Simulation summary

reaction Mo(O)H(g) + e⁻ → MoO⁺(g) + H(g) + 2e⁻
functional: B2GP-PLYP-D3(BJ)//ωB97X-D3(BJ)
remark: not checked against measurements; a ground state's spin is unsure
thermodynamic energy threshold E_thr at 0 K: 10.32 eV

gas-phase ion-pair formation e⁻ + Ta(NtBu)H → Ta(NtBu)⁺ + H⁻ + e⁻
functional: ωB97M-V//ωB97X-D3(BJ)
remark: not checked against measurements; a ground state's spin is unsure; spin-contaminated; lacks the spin-orbit correction
thermodynamic energy threshold E_thr at 0 K: 8.65 eV

gas-phase ion-pair formation e⁻ + Nb(NtBu)H3 → Nb(NtBu)H2⁺ (rearranged) + H⁻ + e⁻
functional: r²SCAN-D4//ωB97X-D3(BJ)
remark: not checked against measurements; a ground state's spin is unsure
thermodynamic energy threshold E_thr at 0 K: 9.31 eV

gas-phase negative ion formation via e⁻ + SiH(CF3) → Si(CF3) + H⁻
functional: ωB97M-V//ωB97X-D3(BJ)
remark: not checked against measurements
thermodynamic energy threshold E_thr at 0 K: 2.54 eV

dissociative electron attachment to gas-phase SiO yielding O⁻ and Si
functional: B2GP-PLYP-D3(BJ)//ωB97X-D3(BJ)
remark: not checked against measurements
thermodynamic energy threshold E_thr at 0 K: 6.73 eV

electron-induced fragmentation of a free Pd(CO) molecule into a singly charged palladium cation, neutral CO and 2 outgoing electrons
functional: B2GP-PLYP-D3(BJ)//ωB97X-D3(BJ)
remark: not checked against measurements
thermodynamic energy threshold E_thr at 0 K: 10.30 eV

the gas-phase ion-pair formation e⁻ + Al(SiH3)Cl → Al(SiH3)⁺ + Cl⁻ + e⁻
functional: ωB97M-V//ωB97X-D3(BJ)
remark: not checked against measurements
thermodynamic energy threshold E_thr at 0 K: 7.46 eV

electron-induced loss of a singly charged fluorine cation from gas-phase HfHF3 leaving neutral HfHF2 and 2 free electrons
functional: r²SCAN-D4//ωB97X-D3(BJ)
remark: not checked against measurements
thermodynamic energy threshold E_thr at 0 K: 24.63 eV

gas-phase electron-impact dissociative ionization LaCl3(PH3) + e⁻ → PH3⁺ + LaCl3 + 2e⁻
functional: B2GP-PLYP-D3(BJ)//ωB97X-D3(BJ)
remark: not checked against measurements
thermodynamic energy threshold E_thr at 0 K: 10.49 eV

gas-phase dissociative ionization e⁻ + AlPhCl2 → AlPhCl⁺ + Cl + 2 e⁻
functional: r²SCAN-D4//ωB97X-D3(BJ)
remark: not checked against measurements
thermodynamic energy threshold E_thr at 0 K: 11.95 eV

electron-induced loss of a singly charged chlorine cation from gas-phase ZrCl(OH) leaving neutral Zr(OH) and 2 free electrons
functional: ωB97M-V//ωB97X-D3(BJ)
remark: not checked against measurements; a ground state's spin is unsure
thermodynamic energy threshold E_thr at 0 K: 18.11 eV

the gas-phase dissociative ionization e⁻ + SiCl(SH) → SiCl⁺ + SH + 2 e⁻
functional: CCSD(T)//ωB97X-D3(BJ)
remark: not checked against measurements
thermodynamic energy threshold E_thr at 0 K: 10.92 eV

gas-phase ion-pair formation e⁻ + AsH2(vinyl) → AsH(vinyl)⁺ + H⁻ + e⁻
functional: PBE0-D3(BJ)//ωB97X-D3(BJ)
remark: not checked against measurements
thermodynamic energy threshold E_thr at 0 K: 10.43 eV

gas-phase electron-impact dissociative ionization SiH3(SH) + e⁻ → SH⁺ + SiH3 + 2e⁻
functional: CCSD(T)//ωB97X-D3(BJ)
remark: not checked against measurements
thermodynamic energy threshold E_thr at 0 K: 14.04 eV

ion-pair production in the gas phase (e + SiO(OH)2 → SiO(OH)⁺ + OH⁻ + e)
functional: ωB97M-V//ωB97X-D3(BJ)
remark: not checked against measurements
thermodynamic energy threshold E_thr at 0 K: 12.79 eV

gas-phase ion-pair formation e⁻ + SiCl2(OSiMe3) → SiCl(OSiMe3)⁺ + Cl⁻ + e⁻
functional: B2GP-PLYP-D3(BJ)//ωB97X-D3(BJ)
remark: not checked against measurements
thermodynamic energy threshold E_thr at 0 K: 7.90 eV

dissociative electron capture by gaseous MnOF to give MnO⁻ and atomic fluorine
functional: CCSD(T)//ωB97X-D3(BJ)
remark: not checked against measurements; spin-contaminated
thermodynamic energy threshold E_thr at 0 K: 3.51 eV

gas-phase ion-pair formation e⁻ + AlHMe → AlH⁺ + CH3⁻ + e⁻
functional: PBE0-D3(BJ)//ωB97X-D3(BJ)
remark: not checked against measurements
thermodynamic energy threshold E_thr at 0 K: 10.27 eV

electron-induced loss of a singly charged fluorine cation from gas-phase AlF3(C2H4) leaving neutral AlF2(C2H4) and 2 free electrons
functional: PBE0-D3(BJ)//ωB97X-D3(BJ)
remark: not checked against measurements
thermodynamic energy threshold E_thr at 0 K: 23.35 eV

dissociative electron capture by gaseous SnF3(OH) to give SnF2(OH)⁻ and atomic fluorine
functional: PBE0-D3(BJ)//ωB97X-D3(BJ)
remark: not checked against measurements
thermodynamic energy threshold E_thr at 0 K: 0.84 eV

the gas-phase dissociative electron attachment e⁻ + MoF(OH) → MoF⁻ + OH
functional: B2GP-PLYP-D3(BJ)//ωB97X-D3(BJ)
remark: not checked against measurements; a ground state's spin is unsure
thermodynamic energy threshold E_thr at 0 K: 3.45 eV

Br⁻ + SnH⁺ ion-pair channel of gas-phase SnHBr under electron impact
functional: B2GP-PLYP-D3(BJ)//ωB97X-D3(BJ)
remark: not checked against measurements
thermodynamic energy threshold E_thr at 0 K: 7.36 eV

gas-phase negative ion formation via e⁻ + SiOF → SiF + O⁻
functional: r²SCAN-D4//ωB97X-D3(BJ)
remark: not checked against measurements
thermodynamic energy threshold E_thr at 0 K: 4.41 eV

gas-phase dissociative ionization e⁻ + HfCl2(OMe) → HfCl(OMe)⁺ + Cl + 2 e⁻
functional: r²SCAN-D4//ωB97X-D3(BJ)
remark: not checked against measurements
thermodynamic energy threshold E_thr at 0 K: 12.03 eV

the gas-phase ion-pair formation e⁻ + Si(allyl)Cl3 → SiCl3⁻ + allyl⁺ + e⁻
functional: r²SCAN-D4//ωB97X-D3(BJ)
remark: not checked against measurements
thermodynamic energy threshold E_thr at 0 K: 8.51 eV

the gas-phase dissociative ionization e⁻ + NiF(acac) → Ni(acac) + F⁺ + 2 e⁻, acac: acetylacetonato
functional: ωB97M-V//ωB97X-D3(BJ)
remark: not checked against measurements
thermodynamic energy threshold E_thr at 0 K: 22.06 eV

gas-phase dissociative ionization e⁻ + SnH2(NMe2) → SnH(NMe2)⁺ + H + 2 e⁻
functional: r²SCAN-D4//ωB97X-D3(BJ)
remark: not checked against measurements
thermodynamic energy threshold E_thr at 0 K: 9.20 eV

gas-phase dissociative ionization e⁻ + GaMe2Cl → GaMeCl + CH3⁺ + 2 e⁻
functional: ωB97M-V//ωB97X-D3(BJ)
remark: not checked against measurements
thermodynamic energy threshold E_thr at 0 K: 12.93 eV

gas-phase dissociative ionization e⁻ + CH3C≡CH → CH2C≡CH⁺ + H + 2 e⁻, parent molecule: propyne
functional: CCSD(T)//ωB97X-D3(BJ)
thermodynamic energy threshold E_thr at 0 K: 12.55 eV

gas-phase dissociative ionization e⁻ + AlMe2(SH) → AlMe(SH)⁺ + CH3 + 2 e⁻
functional: PBE0-D3(BJ)//ωB97X-D3(BJ)
remark: not checked against measurements
thermodynamic energy threshold E_thr at 0 K: 10.12 eV

the gas-phase ion-pair formation e⁻ + AlH2(OH) → AlH2⁺ + OH⁻ + e⁻
functional: r²SCAN-D4//ωB97X-D3(BJ)
remark: not checked against measurements
thermodynamic energy threshold E_thr at 0 K: 11.01 eV

dissociative electron capture by gaseous RuOF to give RuF⁻ and atomic oxygen
functional: r²SCAN-D4//ωB97X-D3(BJ)
remark: not checked against measurements; a ground state's spin is unsure
thermodynamic energy threshold E_thr at 0 K: 3.91 eV